Calculated properties

Hf$_{4}$GaSnN$_{2}$ (#187), Nb incorporated on the Hf sublattice (NbHf) (site 2 of 2), sublattice concentration 1/16 by rev-vdW-DF2 (remark: doubtful: it includes the strain energy of another functional's geometry) -> substitution energy E$_{sub}$ 0.96 eV
Cd$_{4}$HgSe$_{5}$ (1 0 0) (#119), film thickness 4.3 Å by DFT-HSE06 -> ionization potential 6.14 eV
TaRu$_{5}$Si$_{4}$ (1 0 1) (#123), film thickness 11.4 Å by SG4 -> work function 4.51 eV
fluorite calcium fluoride (3 1 1), film thickness 4.9 Å by SG4 -> ionization potential 6.44 eV [measured: CaF2 (Fm-3m): ionisation energy 11.96 eV (printed as work function, Fermi energy plus half the gap)]
TiSnS$_{4}$ (0 0 1) (#14), film thickness 9.1 Å by r2SCAN+SOC -> γ$_{surf}$ -0.14 J/m2
rhombohedral BaBiO3 (R-3), Zn substituting for Bi (site 2 of 2), 1 in 6 by DFT-PBEsol -> substitution energy E$_{sub}$ 0.29 eV
Co5NiAl6 (Immm) by DFT-r2SCAN (remark: doubtful: the average over energy may be far from the value at the Fermi level itself, and can even change the other way) -> DOS near E$_{F}$ (about ±0.4 eV) 0.368 states/eV per atom
Zr$_{2}$TiO$_{6}$ (1 0 0) (#136), film thickness 9.5 Å by DFT-r2SCAN -> CBM depth below vacuum 4.45 eV
Ba$_{2}$Pd$_{6}$BAs (#166), C incorporated on the B sublattice (CB), sublattice concentration 1/4 by r2SCAN+D3(BJ)-ATM -> DOS near E$_{F}$ (about ±0.4 eV) 0.477 states/eV per atom
α-diniobium carbide (#62), Pb incorporated on the Nb sublattice (PbNb) (site 2 of 2), sublattice concentration 1/16 by DFT-r2SCAN -> substitution energy E$_{sub}$ 4.24 eV
Be$_{3}$Zn$_{2}$CdSe$_{3}$Te$_{3}$ (#157) by MS1 -> average volume per atom 23.6 Å3/atom
SrZn$_{4}$Ge$_{3}$ (#123) by DFT-PBEsol -> ΔH$_{f}$ -0.22 eV/atom
Na$_{2}$ZrSe$_{3}$ (0 1 0) (#12), film thickness 6.0 Å by vdW-DF-cx -> CBM depth below vacuum 4.56 eV
Sc3CoIn3Ge2 (P-62m) by DFT-PBEsol -> DOS near E$_{F}$ (about ±0.2 eV) 0.373 states/eV per atom
Ir$_{3}$Ni (1 1 0) (#47), film thickness 6.5 Å by DFT-HSE06 -> work function 5.31 eV
Hf3TiP4, (11-20) film, about 7 Å thick, with As for the outermost P by DFT-HSE06 -> work function 4.08 eV
Ti$_{2}$Mo$_{2}$S$_{5}$Se$_{3}$ (#156) by HSE06+D3(BJ) -> DOS near E$_{F}$ (about ±0.4 eV) 0.112 states/eV per atom
CN (#58), Al incorporated on the N sublattice (AlN), sublattice concentration 1/16 by rev-vdW-DF2 (remark: doubtful: it includes the strain energy of another functional's geometry) -> substitution energy E$_{sub}$ 4.02 eV
Ti4C3Bi (R-3m), (11-20) surface, 4.7 Å film by DFT (LDA) -> DOS near E$_{F}$ (about ±0.2 eV) 0.618 states/eV per atom
NbMn$_{4}$P$_{2}$ (0 0 1) (#136), film thickness 3.6 Å by DFT-r2SCAN -> work function 4.47 eV
BaCaZnP$_{2}$ (1 0 0) (#36), film thickness 6.3 Å by DFT-r2SCAN -> CBM depth below vacuum 2.59 eV
Ti$_{3}$Fe$_{2}$Pd, (110) thin film, about 8 Å thick, orientation given in the ordered crystal's axes, with ruthenium in place of the outermost iron by AM05 -> work function 4.09 eV
calcium orthovanadate (#12), W incorporated on the vanadium sublattice (W$_{V}$), sublattice concentration 1/8 by DFT-r2SCAN -> total magnetic moment per cell 1 μB, max. atomic spin moment m$_{s}$ 0.718 μB
La$_{4}$YIn$_{5}$ (#123) by DFT-HSE06 (remark: doubtful: it includes the strain energy of another functional's geometry) -> ΔH$_{f}$ -0.63 eV/atom
TaMoN (#129) by DFT-r2SCAN -> length of lattice vector a 3.077 Å, lattice parameter c 7.812 Å, ρ 13.06 g/cm3, mean NN distance 2.192 Å, shortest nearest-neighbor distance 2.186 Å [measured: a = 3.081, c = 7.8 Å (Z phase, filled θ-CuTi type)]
AgLaCdF$_{6}$ (#174) by DFT-HSE06 -> average volume per atom 13.9 Å3/atom
Zr$_{3}$RhNiAuZn$_{3}$ (#143), neutral Au-on-Zn antisite (AuZn), relative to the pure elements, supercell of 27 atoms by WC (remark: doubtful: it includes the strain energy of another functional's geometry) -> defect formation enthalpy ΔH$_{f}$ -0.13 eV
Ba3MgGe2 (Ibam), (010) surface, 7.7 Å film by DFT-r2SCAN -> ionization potential 1.79 eV
CdCo$_{2}$F$_{6}$ (10$\bar{1}$1) (#162), film thickness 13.2 Å by HISS -> calculated band gap 5.13 eV
HfCrCo (#38), neutral vacant Cr site (VCr) (next to 2 Co, 4 Cr and 6 Hf), relative to the pure elements, supercell of 36 atoms by PET-OMat-S (machine-learned potential) -> defect formation enthalpy ΔH$_{f}$ 2.51 eV
CsAgCdTe$_{2}$ (1 0 0) (#119), film thickness 6.8 Å by DFT-HSE06 -> CBM depth below vacuum 3.13 eV
CaAg2O4 (I41/a), Pd substituting for Ag, 1 in 8 by DD-RSH-CAM -> calculated maximum gap around the Fermi energy 2.718 eV, calculated energy separation between the highest filled and lowest empty states 2.718 eV, total magnetic moment per cell 1 μB, max. atomic spin moment m$_{s}$ 0.545 μB